DFT results

HSE predicts that Ga$_2$In$_2$SeTe$_3$ in Fmm2, no. 42 (biaxially strained by +1.5% in the (100) plane) has a calculated VBM–CBM gap of 0.9 eV. PW91 gives Mg$_6$Se$_7$Zn in R-3m, no. 166 an average volume per atom of 21 Å3/atom.